* AlGa [No. 65]: DFT-PBEsol heat of formation 0.05 eV atom⁻¹
* TaHfSi₄ [No. 22]: DFT-PBE heat of formation -0.48 eV atom⁻¹
* InAuO [Pma2]: optB88-vdW heat of formation -0.38 eV atom⁻¹
* Pd₃IrSi₄ [No. 6]: DFT (LDA) (remark: doubtful: it includes the strain energy of another functional's geometry) heat of formation -0.64 eV atom⁻¹
* MgCN2 [R-3m]: MACE-MPA-0 (machine-learned potential) heat of formation -0.70 eV atom⁻¹ [expt.: formation enthalpy -61 kcal/mol (298 K)]
* Al₃Ga₃Pd₄La₂ [No. 191]: revPBE (remark: doubtful: it includes the strain energy of another functional's geometry) heat of formation -0.77 eV atom⁻¹
* SnGe3Si8 [P3m1]: DFT-PBE (remark: doubtful: it includes the strain energy of another functional's geometry) heat of formation 0.09 eV atom⁻¹
* Sn₃SiO₈ [No. 65]: DFT-PBEsol heat of formation -1.97 eV atom⁻¹
* Hg₃CdMg₂O₆ [No. 156]: DFT-PBEsol (remark: doubtful: it includes the strain energy of another functional's geometry) heat of formation -1.14 eV atom⁻¹
* ZrSi₃C₂Ge₂ [No. 156]: rev-vdW-DF2 heat of formation 0.07 eV atom⁻¹
* iron(II) tantalate (FeTa₂O₆) [No. 136]: DFT-PBE heat of formation -2.40 eV atom⁻¹
* NiMn₃Li₄O₈ [No. 166]: DFT (LDA) (remark: not the ground state) heat of formation -2.07 eV atom⁻¹
* GeAs2S2Te2 [I-4m2]: DFT (LDA) (remark: doubtful: it includes the strain energy of another functional's geometry) heat of formation 0.03 eV atom⁻¹
* GeSnSe₄ [No. 74]: DFT-PBEsol heat of formation -0.21 eV atom⁻¹
* fergusonite lutetium tantalate [No. 15]: SevenNet-0 (machine-learned potential) heat of formation -3.32 eV atom⁻¹
* CrMnBi2 [Pnnm]: DFT-PBEsol heat of formation 0.37 eV atom⁻¹